Simulation summary

SbAs2 [C2/m] by r2SCAN+rVV10 -> monolayer electron affinity χ 3.94 eV, overall nucleus-to-nucleus thickness of the 2D sheet 1.76 angstrom, basal spacing of the crystal 3.72 angstrom, minimum interatomic separation between neighbouring layers 3.20 angstrom
SrSb2F12 [C2] by r2SCAN+rVV10 -> monolayer electron affinity χ 5.19 eV, overall nucleus-to-nucleus thickness of the 2D sheet 7.20 angstrom, basal spacing of the crystal 9.53 angstrom, minimum interatomic separation between neighbouring layers 2.79 angstrom
Cu3(SeO3)2I2 [C2/m] by r2SCAN+rVV10 -> monolayer electron affinity χ 5.64 eV, overall nucleus-to-nucleus thickness of the 2D sheet 6.37 angstrom, basal spacing of the crystal 8.65 angstrom, minimum interatomic separation between neighbouring layers 3.99 angstrom
InS (indium monosulfide) [C2/m] by r2SCAN+rVV10 -> monolayer electron affinity χ 3.65 eV, overall nucleus-to-nucleus thickness of the 2D sheet 3.11 angstrom, basal spacing of the crystal 4.09 angstrom, minimum interatomic separation between neighbouring layers 3.41 angstrom
Sr(OH)Cl·4H2O [P-1] by r2SCAN+rVV10 -> monolayer electron affinity χ 2.02 eV, overall nucleus-to-nucleus thickness of the 2D sheet 6.44 angstrom, basal spacing of the crystal 7.18 angstrom, minimum interatomic separation between neighbouring layers 2.17 angstrom
CsCrH2F6 [C2/c] by r2SCAN+U+rVV10 -> monolayer electron affinity χ 4.03 eV, net magnetisation M of the isolated layer 3 μB per formula unit, overall nucleus-to-nucleus thickness of the 2D sheet 3.07 angstrom, basal spacing of the crystal 4.68 angstrom, minimum interatomic separation between neighbouring layers 2.50 angstrom
EuGa2I6 [R3] by r2SCAN+rVV10 -> monolayer electron affinity χ 3.44 eV, net magnetisation M of the isolated layer 7 μB per formula unit, overall nucleus-to-nucleus thickness of the 2D sheet 4.26 angstrom, layer strain upon isolation from the bulk 0.3 %, basal spacing of the crystal 7.72 angstrom, minimum interatomic separation between neighbouring layers 4.27 angstrom
SiSb [C2/m] by r2SCAN+rVV10 -> monolayer electron affinity χ 3.78 eV, overall nucleus-to-nucleus thickness of the 2D sheet 4.99 angstrom, basal spacing of the crystal 7.32 angstrom, minimum interatomic separation between neighbouring layers 3.86 angstrom
CaAu2F12 [P-4m2] by r2SCAN+rVV10 -> monolayer electron affinity χ 7.88 eV, overall nucleus-to-nucleus thickness of the 2D sheet 7.08 angstrom, layer strain upon isolation from the bulk -2.7 %, basal spacing of the crystal 6.47 angstrom, minimum interatomic separation between neighbouring layers 2.66 angstrom
PbO (lead monoxide) [P63mc] by r2SCAN+rVV10 -> monolayer electron affinity χ 2.12 eV, overall nucleus-to-nucleus thickness of the 2D sheet 2.86 angstrom, layer strain upon isolation from the bulk -0.2 %, basal spacing of the crystal 6.10 angstrom, minimum interatomic separation between neighbouring layers 3.85 angstrom
Ge2Sb2Te5 (GST-225) [P-3m1] by r2SCAN+rVV10 -> monolayer electron affinity χ 4.15 eV, overall nucleus-to-nucleus thickness of the 2D sheet 14.24 angstrom, layer strain upon isolation from the bulk -0.3 %, basal spacing of the crystal 17.21 angstrom, minimum interatomic separation between neighbouring layers 3.88 angstrom
SrSnF4 [P4/nmm] by r2SCAN+rVV10 -> monolayer electron affinity χ 1.53 eV, overall nucleus-to-nucleus thickness of the 2D sheet 7.66 angstrom, layer strain upon isolation from the bulk 0.0 %, basal spacing of the crystal 10.27 angstrom, minimum interatomic separation between neighbouring layers 3.95 angstrom
LuTiO3I [C2/m] by r2SCAN+rVV10 -> monolayer electron affinity χ 4.42 eV, overall nucleus-to-nucleus thickness of the 2D sheet 8.81 angstrom, basal spacing of the crystal 11.96 angstrom, minimum interatomic separation between neighbouring layers 4.17 angstrom
SiAsSe3 [R-3] by r2SCAN+rVV10 -> monolayer electron affinity χ 3.71 eV, overall nucleus-to-nucleus thickness of the 2D sheet 4.00 angstrom, layer strain upon isolation from the bulk 0.0 %, basal spacing of the crystal 7.22 angstrom, minimum interatomic separation between neighbouring layers 3.92 angstrom
Sr2SeBr2 [R-3m] by r2SCAN+rVV10 -> monolayer electron affinity χ 3.11 eV, overall nucleus-to-nucleus thickness of the 2D sheet 6.79 angstrom, layer strain upon isolation from the bulk 0.0 %, basal spacing of the crystal 9.81 angstrom, minimum interatomic separation between neighbouring layers 3.99 angstrom
C14H10CdO6 [P2/c] by r2SCAN+rVV10 -> monolayer electron affinity χ 1.74 eV, overall nucleus-to-nucleus thickness of the 2D sheet 8.13 angstrom, basal spacing of the crystal 6.39 angstrom, minimum interatomic separation between neighbouring layers 1.71 angstrom